Simulation summary

Crystal & Space group & Method & DOS near EF (about ±0.2 eV) [states/eV per atom] \\
\hline
TaAu5 & P4/mmm & PBEsol+SOC & 0.463 \\